Relaxed structures from a DFT study of RuF5 adsorbed on Ru/Si-terminated CsCl-type RuSi(110) precovered with 14.4 Si per nm²

They can include metastable forms and reference structures, such as a clean host or a free molecule. Learned potentials proposed many of the starting structures, and made any amorphous part.

A slab (F5Ru33Si46), relaxed in rev-vdW-DF2 with the first 32 atoms held:
84
Lattice="10.1525 0 0 -3.3842 9.5719 0 0 0 25" pbc="T T F"
Ru 0.846 1.196 6
Si 3.384 1.196 6
Ru 5.922 1.196 6
Si 8.46 1.196 6
Si 0 3.59 6
Ru 2.538 3.59 6
Si 5.076 3.59 6
Ru 7.614 3.59 6
Ru -0.846 5.982 6
Si 1.692 5.982 6
Ru 4.23 5.982 6
Si 6.768 5.982 6
Si -1.692 8.375 6
Ru 0.846 8.375 6
Si 3.384 8.375 6
Ru 5.922 8.375 6
Si 0 0 8.072
Ru 2.538 0 8.072
Si 5.076 0 8.072
Ru 7.614 0 8.072
Ru -0.846 2.393 8.072
Si 1.692 2.393 8.072
Ru 4.23 2.393 8.072
Si 6.768 2.393 8.072
Si -1.692 4.786 8.072
Ru 0.846 4.786 8.072
Si 3.384 4.786 8.072
Ru 5.922 4.786 8.072
Ru -2.538 7.179 8.072
Si 0 7.179 8.072
Ru 2.538 7.179 8.072
Si 5.076 7.179 8.072
Si 3.407 1.228 10.109
Si -0.023 3.546 10.121
Ru 2.566 3.592 10.129
Ru 7.601 3.585 10.135
Si 1.673 5.941 10.127
Ru -0.886 5.994 10.144
Si -1.691 8.402 10.13
Ru 0.829 8.37 10.131
Ru 0.871 1.207 10.158
Ru 5.902 1.204 10.188
Si 8.441 1.152 10.161
Si 5.098 3.619 10.15
Ru 4.256 5.993 10.154
Si 6.784 6.008 10.171
Si 3.389 8.343 10.173
Ru 5.928 8.399 10.177
Ru 0.732 4.62 12.136
Si 3.346 4.797 12.136
Si 0.012 7.093 12.121
Si 1.768 9.42 12.11
Ru 2.669 0.159 12.227
Ru 9.169 2.305 12.21
Si 1.757 2.381 12.198
Si 6.723 2.464 12.189
Si 8.464 4.761 12.176
Ru 2.41 7.006 12.207
Si 5.128 7.169 12.175
Si 0.067 0.103 12.321
Ru 4.254 2.57 12.313
Ru 6.012 4.896 12.278
Ru -2.428 7.401 12.293
Ru 4.16 9.433 12.312
Si 4.023 0.912 14.096
Si 0.462 2.978 14.169
Si -0.871 8.311 14.18
Si 7.946 1.827 14.338
Si 4.132 3.882 14.385
Si 7.469 5.72 14.351
Si 3.281 6.119 14.389
Si 6.276 0.154 14.534
Si -0.405 5.053 14.463
Si 1.047 6.897 14.46
Si 4.532 8.053 14.474
Si 6.972 8.018 14.638
Si 6.412 3.717 14.651
Si -0.164 0.818 15.213
F 3.329 0.995 15.641
F 3.079 3.499 15.706
Ru 1.498 2.209 16.185
F -0.012 0.848 16.926
F 0.273 3.562 16.869
F 2.401 2.193 17.875

A slab (F5Ru33Si46), relaxed in rev-vdW-DF2 with the first 32 atoms held:
84
Lattice="10.1525 0 0 -3.3842 9.5719 0 0 0 25" pbc="T T F"
Ru 0.846 1.196 6
Si 3.384 1.196 6
Ru 5.922 1.196 6
Si 8.46 1.196 6
Si 0 3.59 6
Ru 2.538 3.59 6
Si 5.076 3.59 6
Ru 7.614 3.59 6
Ru -0.846 5.982 6
Si 1.692 5.982 6
Ru 4.23 5.982 6
Si 6.768 5.982 6
Si -1.692 8.375 6
Ru 0.846 8.375 6
Si 3.384 8.375 6
Ru 5.922 8.375 6
Si 0 0 8.072
Ru 2.538 0 8.072
Si 5.076 0 8.072
Ru 7.614 0 8.072
Ru -0.846 2.393 8.072
Si 1.692 2.393 8.072
Ru 4.23 2.393 8.072
Si 6.768 2.393 8.072
Si -1.692 4.786 8.072
Ru 0.846 4.786 8.072
Si 3.384 4.786 8.072
Ru 5.922 4.786 8.072
Ru -2.538 7.179 8.072
Si 0 7.179 8.072
Ru 2.538 7.179 8.072
Si 5.076 7.179 8.072
Si 8.431 1.148 10.146
Ru 0.87 1.192 10.12
Si -0.01 3.532 10.14
Ru 2.581 3.583 10.121
Si 5.089 3.63 10.145
Ru 7.601 3.595 10.116
Ru -0.858 5.986 10.139
Si 6.803 6.021 10.128
Si -1.668 8.392 10.136
Ru 0.848 8.369 10.13
Ru 5.922 8.384 10.144
Si 3.404 1.242 10.174
Ru 5.904 1.198 10.17
Si 1.671 5.945 10.175
Ru 4.221 6.004 10.152
Si 3.36 8.345 10.188
Ru 9.182 2.261 12.124
Si 6.714 2.432 12.127
Ru 0.793 4.603 12.133
Si 0.074 0.018 12.184
Ru 2.655 0.161 12.194
Si -1.623 4.732 12.177
Si 3.389 4.818 12.227
Ru 6.003 4.947 12.183
Si -0.065 7.226 12.178
Si 5.063 7.174 12.193
Ru -2.488 7.305 12.233
Si 1.747 9.469 12.219
Si 1.634 2.367 12.31
Ru 4.289 2.584 12.326
Ru 2.366 7.042 12.25
Ru 4.161 9.426 12.269
Si 3.907 0.973 14.125
Si -0.268 1.272 14.316
Si 7.564 1.771 14.318
Si 6.035 3.741 14.308
Si 7.537 5.722 14.254
Si -0.241 4.825 14.387
Si 3.197 6.101 14.483
Si 0.938 6.904 14.473
Si 4.487 8.116 14.506
Si 7.075 8.324 14.455
Si 3.641 3.612 14.684
Si 6.059 0.062 14.934
Si 1.246 2.958 15
Si -0.748 8.704 15.083
F 3.985 3.072 16.358
Ru 3.424 1.064 16.474
F 5.406 0.214 16.578
F 1.561 2.165 16.557
F -0.628 8.648 16.832
F 3.472 1.369 18.375

A slab (F5Ru33Si46), relaxed in rev-vdW-DF2 with the first 32 atoms held:
84
Lattice="10.1525 0 0 -3.3842 9.5719 0 0 0 25" pbc="T T F"
Ru 0.846 1.196 6
Si 3.384 1.196 6
Ru 5.922 1.196 6
Si 8.46 1.196 6
Si 0 3.59 6
Ru 2.538 3.59 6
Si 5.076 3.59 6
Ru 7.614 3.59 6
Ru -0.846 5.982 6
Si 1.692 5.982 6
Ru 4.23 5.982 6
Si 6.768 5.982 6
Si -1.692 8.375 6
Ru 0.846 8.375 6
Si 3.384 8.375 6
Ru 5.922 8.375 6
Si 0 0 8.072
Ru 2.538 0 8.072
Si 5.076 0 8.072
Ru 7.614 0 8.072
Ru -0.846 2.393 8.072
Si 1.692 2.393 8.072
Ru 4.23 2.393 8.072
Si 6.768 2.393 8.072
Si -1.692 4.786 8.072
Ru 0.846 4.786 8.072
Si 3.384 4.786 8.072
Ru 5.922 4.786 8.072
Ru -2.538 7.179 8.072
Si 0 7.179 8.072
Ru 2.538 7.179 8.072
Si 5.076 7.179 8.072
Si 0.009 3.577 10.129
Ru 2.542 3.583 10.133
Ru -0.846 5.975 10.101
Si 1.688 5.957 10.12
Ru 4.244 5.973 10.133
Si 6.789 6.006 10.123
Si -1.694 8.408 10.132
Ru 0.804 8.418 10.123
Ru 5.915 8.372 10.113
Ru 0.811 1.214 10.225
Si 3.393 1.229 10.184
Ru 5.91 1.202 10.163
Si 8.454 1.171 10.216
Ru 7.656 3.539 10.182
Si 5.084 3.602 10.161
Si 3.364 8.344 10.152
Si -1.677 4.79 12.122
Ru 2.4 7.077 12.127
Si -0.034 7.238 12.093
Si 6.762 2.37 12.173
Ru 4.259 2.485 12.243
Ru 0.795 4.705 12.158
Ru 5.984 4.853 12.188
Si 5.105 7.123 12.165
Ru -2.471 7.219 12.156
Ru 4.164 9.434 12.191
Si 1.712 9.515 12.194
Si 6.69 9.459 12.175
Ru 2.551 0.118 12.316
Si 1.724 2.477 12.287
Si 3.42 4.783 12.283
Ru 9.237 2.321 12.518
Si 0.724 0.951 14.108
Si 0.915 6.404 14.195
Si -0.451 4.323 14.277
Si 7.435 5.64 14.297
Si 4.04 0.703 14.4
Si 6.028 3.662 14.38
Si 3.217 5.969 14.417
Si 4.551 7.937 14.408
Si -0.73 8.239 14.382
Si 6.455 0.162 14.452
Si 7.831 2.066 14.56
Si 3.707 3.164 14.569
Si 7.029 8.033 14.738
Si 1.348 3.053 15.267
F 8.58 1.993 16.082
F 6.907 8.617 16.387
Ru 0.619 1.135 16.497
F 2.433 0.527 16.82
F 1.276 3.125 16.978
F 0.022 0.942 18.297

A slab (F5Ru33Si46), relaxed in rev-vdW-DF2 with the first 32 atoms held:
84
Lattice="10.1525 0 0 -3.3842 9.5719 0 0 0 25" pbc="T T F"
Ru 0.846 1.196 6
Si 3.384 1.196 6
Ru 5.922 1.196 6
Si 8.46 1.196 6
Si 0 3.59 6
Ru 2.538 3.59 6
Si 5.076 3.59 6
Ru 7.614 3.59 6
Ru -0.846 5.982 6
Si 1.692 5.982 6
Ru 4.23 5.982 6
Si 6.768 5.982 6
Si -1.692 8.375 6
Ru 0.846 8.375 6
Si 3.384 8.375 6
Ru 5.922 8.375 6
Si 0 0 8.072
Ru 2.538 0 8.072
Si 5.076 0 8.072
Ru 7.614 0 8.072
Ru -0.846 2.393 8.072
Si 1.692 2.393 8.072
Ru 4.23 2.393 8.072
Si 6.768 2.393 8.072
Si -1.692 4.786 8.072
Ru 0.846 4.786 8.072
Si 3.384 4.786 8.072
Ru 5.922 4.786 8.072
Ru -2.538 7.179 8.072
Si 0 7.179 8.072
Ru 2.538 7.179 8.072
Si 5.076 7.179 8.072
Ru 0.878 1.185 10.15
Ru 5.917 1.188 10.143
Ru 2.563 3.584 10.128
Si 5.083 3.629 10.124
Ru 7.606 3.594 10.118
Ru -0.854 5.985 10.133
Ru 4.22 5.997 10.147
Si 6.796 6.019 10.125
Si -1.677 8.393 10.13
Ru 0.833 8.383 10.136
Ru 5.919 8.383 10.142
Si 3.403 1.234 10.187
Si 8.448 1.156 10.155
Si 0 3.539 10.155
Si 1.679 5.945 10.175
Si 3.362 8.346 10.179
Si 6.731 2.403 12.094
Si -0.064 7.219 12.146
Ru 9.192 2.275 12.156
Ru 0.785 4.633 12.158
Si -1.645 4.739 12.163
Ru 5.981 4.927 12.178
Ru 2.376 7.056 12.233
Si 5.054 7.17 12.179
Ru -2.49 7.278 12.218
Si 1.75 9.499 12.203
Si -3.332 9.568 12.212
Ru 2.638 0.129 12.267
Si 1.678 2.401 12.326
Ru 4.301 2.531 12.259
Si 3.399 4.79 12.278
Ru 4.168 9.439 12.254
Si 3.934 1.04 14.158
Si 5.945 3.611 14.23
Si 7.445 5.649 14.249
Si -0.222 1.204 14.342
Si 7.618 1.756 14.277
Si -0.342 4.695 14.399
Si 0.901 6.725 14.397
Si 3.195 6.046 14.484
Si 4.404 8.1 14.478
Si 6.998 8.167 14.483
Si -0.776 8.539 14.708
Si 3.673 3.476 14.939
Si 6.066 0.134 14.973
Si 1.242 2.939 15.015
F -0.556 9.003 16.391
Ru 3.516 1.433 16.474
F 5.495 0.508 16.593
F 1.561 2.304 16.628
F 3.978 3.489 16.691
F 3.418 1.25 18.393

A slab (F5Ru33Si46), relaxed in rev-vdW-DF2 with the first 32 atoms held:
84
Lattice="10.1525 0 0 -3.3842 9.5719 0 0 0 25" pbc="T T F"
Ru 0.846 1.196 6
Si 3.384 1.196 6
Ru 5.922 1.196 6
Si 8.46 1.196 6
Si 0 3.59 6
Ru 2.538 3.59 6
Si 5.076 3.59 6
Ru 7.614 3.59 6
Ru -0.846 5.982 6
Si 1.692 5.982 6
Ru 4.23 5.982 6
Si 6.768 5.982 6
Si -1.692 8.375 6
Ru 0.846 8.375 6
Si 3.384 8.375 6
Ru 5.922 8.375 6
Si 0 0 8.072
Ru 2.538 0 8.072
Si 5.076 0 8.072
Ru 7.614 0 8.072
Ru -0.846 2.393 8.072
Si 1.692 2.393 8.072
Ru 4.23 2.393 8.072
Si 6.768 2.393 8.072
Si -1.692 4.786 8.072
Ru 0.846 4.786 8.072
Si 3.384 4.786 8.072
Ru 5.922 4.786 8.072
Ru -2.538 7.179 8.072
Si 0 7.179 8.072
Ru 2.538 7.179 8.072
Si 5.076 7.179 8.072
Si 8.423 1.146 10.12
Ru 0.878 1.206 10.148
Si 3.416 1.23 10.104
Ru 5.917 1.212 10.137
Ru 2.548 3.605 10.133
Si 5.108 3.628 10.107
Ru 7.589 3.617 10.109
Si 6.799 6.034 10.112
Si -1.663 8.408 10.15
Si -0.016 3.536 10.152
Ru -0.854 6.011 10.19
Si 1.668 5.964 10.186
Ru 4.247 5.992 10.182
Si 3.355 8.328 10.151
Ru 0.854 8.377 10.158
Ru 5.975 8.376 10.153
Ru 9.121 2.239 12.137
Si 8.516 4.613 12.102
Si 0.012 0.071 12.203
Ru 2.717 0.247 12.245
Si 6.726 2.338 12.219
Si 1.74 2.413 12.231
Ru 4.354 2.651 12.222
Ru 0.728 4.592 12.245
Si 3.243 4.804 12.166
Si -0.005 7.191 12.192
Si 5.079 7.16 12.185
Ru 4.144 9.385 12.165
Si 1.758 9.564 12.21
Ru 6.157 5.007 12.272
Ru 2.402 7.012 12.312
Ru -2.417 7.471 12.403
Si 4.859 4.116 14.052
Si 7.489 5.711 14.131
Si 3.908 1.242 14.223
Si -0.909 8.53 14.308
Si -0.271 1.349 14.37
Si 4.316 8.323 14.429
Si 7.672 1.942 14.491
Si 1.003 3.264 14.519
Si -0.366 5.123 14.476
Si 0.997 7.027 14.539
Si 6.826 8.575 14.552
Si 3.263 6.234 14.736
Si 6.038 0.36 15.126
F 7.564 3.311 15.409
F 6.898 6.032 15.624
Si 2.959 2.911 15.788
Ru 4.308 4.68 16.097
F 5.815 0.331 16.737
F 2.405 2.092 17.078
F 5.119 4.445 17.795
